First-principles data

CH2C(CH2)CHO adsorbed on Ru(10-11)
functional: rev-vdW-DF2
shortest bond from adsorbate C to surface Ru: 2.10 Å
shortest bond from adsorbate O to surface Ru: 2.15 Å
longest C-C bond length within the adsorbate: 1.48 Å
C-O bond length within the adsorbate: 1.39 Å